| compound | space group | case | method | bond angle θ(N-O-Si) [°] |
|---|---|---|---|---|
| β-Si3N4 | P63/m | interstitial O, charge 0, Cs symmetry, atom: the defect's O, with 1 N and 1 Si as neighbours | r²SCAN | 68 |